Computed values

SrAl2Te4 (I422) / an optimally tuned hybrid (PBE-based, with a spin-orbit correction) / calculated direct–fundamental bandgap difference (optimally tuned hybrid functional) 0.38 eV